Simulation summary

Calculations on the neutral B interstitial (Bᵢ) in InPtBa₂O₆ [Fm3̄m] (periodic cell with 30 atoms) with HSEsol yield a near-Fermi-level density of states (DOS, window half-width ≈ 0.4 eV) of 0.000 states/eV per atom.
Calculations on the (100) surface of Cs2AuH5 [I4mm] (12.4 Å film) with WC yield a calculated lowest direct bandgap of 1.634 eV.
With HSE12, we obtain for an α-cristobalite BeF₂(001) slab (film thickness 5.0 Å) a calculated lowest direct bandgap of 9.839 eV.
With BEEF-vdW, we obtain for GaZn₃Ba [I4mm] (remark: doubtful: it includes the strain energy of another functional's geometry) a formation energy from the elements of -0.28 eV per atom.
With PBEsol+SOC, we obtain for a CeSbTe(101) slab [P4/nmm] (film thickness 7.8 Å) a near-Fermi-level density of states (DOS, window half-width ≈ 0.2 eV) of 2.980 states/eV per atom, a maximum local spin moment of 0.743 μ_B and a largest orbital moment magnitude on any atom of 0.894 μ_B.
Calculations on Ag₂CuFr₃Sb₂ [C2/m] with r2SCAN+SOC yield an electron band mass of 0.34 m_e.
Calculations on the neutral B interstitial (Bᵢ) in WV [Pm3̄m] (periodic cell with 32 atoms) with DFT (r2SCAN) yield a maximum change in position of a host atom of 0.385 Å.
Calculations on a (001) film of SrPd4Bi2 (about 11 Å thick (on the ordered crystal's own axes), with As for the outermost Bi) with DFT (PBEsol) yield a mean nearest-neighbour distance of 2.666 Å, a thickness between the outermost atoms of 8.971 Å and a minimum distance d_min from a substitution site to any atom in the rest of the slab of 2.511 Å.